First-principles data

compound & functional & interface energy [J/m²] \\
\hline
Ge(111)/ScNi₂ interface & DFT-r2SCAN & -0.11 \\
Ti3SiC2 on Cd2SeTe(001) & DFT-r2SCAN & -1.16 \\